orthorhombic YNiGe₂ [Cmcm], r2SCAN structure, axes a < c < b by r²SCAN + Boltzmann transport with a constant mean free path (remark: not checked against measurements) → transverse ordinary magnetoresistance Δρ/ρ_0 (three-axis mean, B × mean free path = 100 T·nm) 2.2 %, transverse ordinary magnetoresistance Δρ/ρ_0 (three-axis mean, B × mean free path = 1000 T·nm) 50 %, ordinary (orbital) longitudinal magnetoresistance averaged over three axes at a field–mean-free-path product of 100 T nm 0.95 %, ordinary (orbital) longitudinal magnetoresistance averaged over three axes at a field–mean-free-path product of 1000 T nm 17 %
the reaction Al(N(CH3)2)(CH3)2* → Al(CH3)2* + N(CH3)2* on Al-terminated Al3Ta(110) by harmonic transition-state theory on rev-vdW-DF2 (remark: this method missed its lab check on barriers) → log10 of the forward rate constant in s⁻¹ at 200 °C 4.8, log10 of the forward rate constant in s⁻¹ at 300 °C 6.3, log10 of the forward rate constant in s⁻¹ at 400 °C 7.3, log10 of the site-normalized backward rate constant in s⁻¹ at unit coverages, 300 °C 8.2, log10 of the reaction probability per incident gas molecule at 300 °C 0.0
hexagonal VSi₂ [P6₂22], Si interstitial (Siᵢ) by RPBE + transition-state theory with r²SCAN vibrations (remark: the same calculation in r2SCAN missed its lab check on diffusion in compounds) → log10 D_defect (cm²/s) at 300 °C, in-plane (⊥ c) -8.2
hydroxylated m-ZrO₂(1̄11) surface (4.5 bridging OH/nm²), reaction [C4H10O3P]H* + MoCl5 → [C4H10O3P]MoCl4* + HCl at a full inhibitor layer of butylphosphonic acid (bound by BuPO3H2 + OH* → PC4H10O3* + H2O; 4.5 per nm²), less one molecule per cell,, 1.33 nm² cell by HSE06-D3(BJ)//r²SCAN+rVV10 (remark: not checked against measurements; an unconfirmed saddle; the reference layer relaxed to a lower form) → apparent activation energy relative to the separated reactants 0.19 eV, E_TS − E_IS, with the adsorbed state as initial state (IS) 1.02 eV
charge-compensated Ba-doped tetragonal Hf₀.₅Zr₀.₅O₂ (P42/nmc) with Ba on 3.12% of cation sites and vacancies on 1.56% of O sites, clamped to the polar phase's (111) plane at -3% biaxial strain, in its own lowest orientation, one quasi-random Zr16Hf15BaO63 cell by r²SCAN+rVV10 (remark: the tetragonal cell is distorted, and is tetragonal only on average) → cell volume per cation 34.47 Å3, (σ_xx + σ_yy)/2 with z along the plane normal, tensile positive 0.0 GPa
amorphous oxide with a metal composition of In:Ga:Zn = 1:3:6, O atom (bonded to 1 Ga and 2 Zn; 2.71 Å from the defect) at interstitial H (charge -1; as H on metal; nearest metals Ga at 1.6 Å, Ga at 2.3 Å, Zn at 2.6 Å, Zn at 3.1 Å and Zn at 3.3 Å) by DFT (r2SCAN) (remark: such values missed their lab check; a learned potential made the glass; usually not the lowest form at this charge) → ¹⁷O C_Q 4.59 MHz, asymmetry parameter η of the electric field gradient tensor 0.85
isolated system of one neutral carbon atom and one neutral strontium atom, lowest electronic state found, spin-unrestricted by scalar-relativistic r²SCAN → expectation value of S² at a separation of 0.125 Å 2.00, expectation value of S² at a separation of 0.15 Å 2.00, expectation value of S² at a separation of 0.2 Å 2.00, expectation value of S² at a separation of 0.25 Å 2.00, expectation value of S² at a separation of 0.3 Å 2.00, expectation value of S² at a separation of 0.35 Å 2.00
Ta(NH₂)(HF)F adsorbed on the N termination of epsilon-TaN(101̄1) by optB88-vdW//rev-vdW-DF2 (remark: the same calculation in rev-vdW-DF2 missed its lab check) → formation energy referenced to solid Ta and gas-phase HF, NH₃ and H₂ -3.88 eV
the gas-phase reaction SeHCl → Se + HCl by transition-state theory on ωB97M(2)//ωB97M-V (remark: not checked against measurements; the products need a change of spin) → log10 of the first-order rate coefficient at the high-pressure limit, in s⁻¹, at 200 °C -8.6, log10 of the first-order rate coefficient at the high-pressure limit, in s⁻¹, at 300 °C -4.8, log10 of the first-order rate coefficient at the high-pressure limit, in s⁻¹, at 400 °C -2.1
orthorhombic PdSi [Pnma], antisite disorder, long-range order parameter 0.75, where 1 is ordered and 0 random by DFT (PBEsol) (remark: a cell changed shape, which a film might not allow) → typical Pd–Pd nearest-neighbor distance 2.77 Å, typical shortest Pd–Si distance for each Pd atom 2.41 Å, typical Si–Si nearest-neighbor distance 2.59 Å
silicon substituted for ruthenium in a stack of amorphous SiO₂ sandwiched between Ru(0001) electrodes with 1.1 extra oxygen atoms per square nanometer, in the electrode's outer plane at interface 1, at a site bonded to 1 O + 9 Ru, 10.5×10¹³ per cm² by DFT (PBEsol) (remark: one site in one model) → net Bader charge of the Si atom 0.35 e
CH₃O adlayer/TiSi(210) (Si-terminated, b < c < a), 0.97 nm² cell by rev-vdW-DF2 → work function for an areal density of 9.2 adsorbates per nm² 2.96 eV, mean atoms-in-molecules (Bader) net charge per adsorbate at 9.2 per square nanometre -0.68 e, work function for an areal density of 10.3 adsorbates per nm² 2.61 eV, mean atoms-in-molecules (Bader) net charge per adsorbate at 10.3 per square nanometre -0.76 e
interstitial O near the interface of amorphous HfO2 on amorphous In3GaZn2O8, 5.9 Å into the amorphous HfO2 from interface 1, bonded to 2 Hf + 1 O at charge +2, bonded to 3 Hf at charge -2 by HISS (remark: one site in one model; one charge is only metastable; the same calculation in HSE06 missed its lab check) → +1/0 CTL referenced to the VBM of amorphous In₃GaZn₂O₈ -1.27 eV
zinc-blende GaAs [F-43m], N on As's site, in its lowest form at each charge by DD-r²SCAN → isotropic elastic dipole in charge state 0 (positive for lattice expansion) -13.7 eV
vacancy-compensated Nd-doped Pca2₁ ZrO₂, Nd on 6.25% of cation sites and vacancies on 1.56% of O sites, (111) film at 0% biaxial strain, one quasi-random Zr30Nd2O63 cell, single domain, axis 1 the long one and 3 along the polarization as counted from fluorite by r²SCAN+rVV10 (remark: not checked against measurements) → elastic stiffness constant C44 81 GPa, elastic stiffness constant C55 76 GPa, elastic stiffness constant C66 108 GPa
amorphous SiO₂ surface with OH at an areal density of 4.1 nm⁻², Mg atom (bonded to 4 O of the surface) of the adsorbed product of the step O-H* + O-Mg(C5H5)* → (O)2Mg* + CpH (earlier: MgCp2 binds at O-H and loses Cp as CpH), coverage 0.69 per nm² by PBEsol ΔSCF on r²SCAN+rVV10 geometries (remark: not checked against measurements; one small patch, and a learned potential made the glass; the surface is metastable, as it has a lower form; the product may have lower forms) → core-level Mg 2p3/2 binding-energy shift (relative to Mg bonded to 10 C in gaseous MgCp2) 1.19 eV